DFT results

According to r2SCAN, As1 La2 (space group No. 139) has a ΔE$_{f}$ of -1.17 eV per atom.
At the PBEsol level, As1 P2 S6 Tl1 (space group No. 4) shows a ΔE$_{f}$ of -0.27 eV per atom.